First-principles data

- TiNbMoCu (F-43m): BEEF-vdW (remark: without LO-TO splitting) maximum zone-center phonon frequency (no LO-TO splitting) 231 cm⁻¹
- Ba2Ga3Sn (Pmm2): PBEsol (remark: without LO-TO splitting) maximum zone-center phonon frequency (no LO-TO splitting) 224 cm⁻¹
- La2NiZn (Amm2): HSE06 theoretical energy gap 0.00 eV
- ZrAuAl (F-43m): HSE06 theoretical lowest direct band-gap energy E_dir 0.878 eV